DFT results

rhombohedral KTlBr2 (#166) by MS2 -> mean electron effective mass 0.46 electron masses
Si2H7NS (Cc), +0.75% biaxial strain in the (001) plane by HSE06 hybrid DFT -> mean electron effective mass 0.60 electron masses
cubic KCdF3 (Pm-3m) by PBEsol+D3(BJ) -> mean electron effective mass 0.45 electron masses
orthorhombic carbon ditelluride (CTe2) (#60), (001) in-plane biaxial strain of +1.6%, no out-of-plane cell relaxation by DFT-LDA -> mean electron effective mass 0.72 electron masses
monoclinic FrAgSnCl2F4 (#5), +0.8% (001) biaxial strain by GGA-PBEsol -> mean electron effective mass 0.62 electron masses
tetragonal LaScAl2O6 (#123) by r2SCAN meta-GGA -> mean electron effective mass 0.80 electron masses
cubic Rb3CoH6 (#225) by optB86b-vdW -> mean electron effective mass 0.71 electron masses
triclinic C6H23N3NiO7Se (#2) by rVV10 (remark: doubtful) -> mean electron effective mass 8.83 electron masses
ZnCoAl4O8 (F-43m) by r2SCAN+rVV10 -> mean electron effective mass 2.97 electron masses
C4H16Cl6N2Pt (Immm), -2.4% uniaxial strain along [100] by r2SCAN+rVV10 (remark: doubtful) -> mean electron effective mass 1.49 electron masses
trigonal Ti3Pt2NiSi3 (#156), [11-20] axis strained uniaxially by +1% by LAK (remark: doubtful) -> mean electron effective mass 2.24 electron masses
orthorhombic UH2O4 (#64) by GGA-PBEsol (remark: doubtful) -> mean electron effective mass 3.76 electron masses
GeSiCSn (I212121), +2% uniaxial strain along [010] by GGA-PBEsol -> mean electron effective mass 0.34 electron masses
Fr2AsOF5 (I4mm), -2.4% uniaxial strain along [110] by HSE06 hybrid DFT -> mean electron effective mass 0.56 electron masses
monoclinic C3H9ClPb (#11) by DFT-LDA -> mean electron effective mass 0.77 electron masses
tetragonal CaGeTe2 (#123) by r2SCAN meta-GGA -> mean electron effective mass 0.09 electron masses
orthorhombic ordered Ge0.4Si0.6 (#74), (010) in-plane biaxial strain of +2%, no out-of-plane cell relaxation by GGA-PBEsol (remark: doubtful) -> mean electron effective mass 0.18 electron masses
monoclinic Rb2InGaAs2O (#8), at p = 3 GPa by GLLB-SC -> mean electron effective mass 0.31 electron masses
UCdO4 (R-3m) by mBEEF (remark: doubtful: the result may have an error that comes from the set-up or the analysis) -> mean electron effective mass 3.86 electron masses
GaVO4 (P1) by SOGGA (remark: doubtful) -> mean electron effective mass 5.65 electron masses
PbMg2Se2Te (Immm), +2.25% uniaxial strain along [001], other dimensions held by r2SCAN meta-GGA -> mean electron effective mass 0.32 electron masses
C18H4I4N4S4 (P-1), at 2 GPa by DFT-LDA (remark: doubtful) -> mean electron effective mass 1.00 electron masses
AgCuAl2S4 (I-42m), at 10 GPa by SOGGA -> mean electron effective mass 0.24 electron masses
orthorhombic Al3BAs3Sb (#38) by GGA-PBEsol (remark: doubtful) -> mean electron effective mass 0.19 electron masses